DFT results

Formula  Space group  System  Theory  Remark  Result
V2ZnN  R-3m  -  r2SCAN meta-GGA  -  density of states within about 0.2 eV of the Fermi energy 0.585 states/eV per atom; avg. Fermi velocity v_F 3.254 10⁵ m/s; free-carrier plasma energy averaged over all directions 4.136 eV; ab-plane unscreened plasma frequency 3.955 eV; ħω_p,c 4.478 eV; orientationally averaged ρλ figure of merit 11.46 10⁻¹⁶ Ω m²
AuCuMgPd  Pmmm  lattice fixed to that of MgPtPdAu  DFT (PBEsol)  -  density of states within about 0.2 eV of the Fermi energy 0.245 states/eV per atom; avg. Fermi velocity v_F 8.008 10⁵ m/s; free-carrier plasma energy averaged over all directions 5.645 eV; orientationally averaged ρλ figure of merit 15.28 10⁻¹⁶ Ω m²
Mg4S2SeTe  Cm  -  AM05  doubtful: it includes the strain energy of another functional's geometry  formation energy from the elements -1.13 eV per atom
Zr5Co  P4/mmm  -  PBEsol+DMFT  -  maximum long-time d-shell magnetic moment in the paramagnetic phase 0.473 Bohr magnetons; maximum equal-time d-shell moment 1.498 Bohr magnetons; quasiparticle mass enhancement factor m*/m_b 1.195